Q: What does HSE06 give for VHf3S4Te4 (space group P3m1) (+1.2% shear strain between [11-20] and [0001])?
A: The calculated band gap is 0.00 eV.

Q: What does PBEsol+DMFT give for TaCoAl (space group P6̄2m)?
A: The calculated band gap is 0.00 eV.

Task: estimate the PET-OMAD-S (machine-learned potential) result for LuPd₃ (space group Pm3̄m).
Answer: shear modulus (Hill average) 72.46 GPa, Young's modulus (Hill average) 187.8 GPa, elastic constant C11 209.9 GPa, elastic constant C12 124.8 GPa, elastic constant C44 103.5 GPa and Poisson's ratio (Hill average) 0.296

Q: What does vdW-DF3-opt2 give for C₈H₅ClN₄ (space group P1̄)?
A: The calculated band gap is 2.46 eV.

Task: estimate the PET-OMat-S (machine-learned potential) result for HfNbMo2N4 (space group P-3m1) (P-3m1 order with 33% unlike pairs).
Answer: shear modulus (Hill average) 140.7 GPa, Young's modulus (Hill average) 365.0 GPa, highest zone-centre vibration of the computed cell 622.6 cm⁻¹, energy relative to the P3m1 order 0.444 meV/atom, Poisson's ratio (Hill average) 0.297 and longitudinal speed of sound in a polycrystal 6.938 km/s

Q: What does evGW0@PBEsol give for MgCdSeTe (space group R3m) (-1% biaxial strain in the (10-10) plane)?
A: The calculated band gap is 1.94 eV.

Q: What does MACE-MPA-0 (machine-learned potential) give for Fe₂PtCu₂Ni₂ (space group C2/m) (remark: without LO-TO splitting)?
A: The highest zone-center phonon frequency is 229 cm-1.

Task: estimate the PBEsol result for Rh₅NiCu₄ (space group P3m1).
Answer: density of states within about 0.2 eV of the Fermi level 1.358 states/eV per atom